amorphous In-Zn oxide (In:Zn = 1:2), In atom (with a share of the trapped electrons; neighbours O at 2.19, 2.20, 2.21, 2.26 and 2.28 Å; nearest metal Zn at 2.82 Å; 6.67 Å from the defect) at interstitial H (charge -1; as a hydroxyl; nearest metals Zn at 2.7 Å, In at 2.7 Å, Zn at 2.8 Å, Zn at 3.1 Å and Zn at 3.1 Å) | HSE06 on r2SCAN geometries (remark: such values missed their lab check, which had only other elements; a learned potential made the glass; it may ionize in a larger cell; metals trap two of the electrons, and in HSE06 such forms are almost never as stable as charge +1; includes a lasting rearrangement of the glass) | quadrupole coupling C_Q of ¹¹⁵In -133 MHz | field-gradient asymmetry η 0.57
amorphous In-Ga-Zn oxide (In:Ga:Zn = 3:1:1), In atom (bonded to 6 O; 3.69 Å from the defect) at an O vacancy with one H 2.8 Å away (charge -1; as H on metal; the missing O was bonded to 3 In; the metals nearest to the vacant site are In at 1.6 Å, In at 1.8 Å, In at 2.3 Å, In at 3.2 Å and Ga at 3.6 Å) | r2SCAN (remark: such values missed their lab check, which had only other elements; a learned potential made the glass; it may ionize in a larger cell; metals trap two of the electrons, and in HSE06 such forms are almost never as stable as charge +1) | quadrupole coupling C_Q of ¹¹⁵In -273 MHz | field-gradient asymmetry η 0.29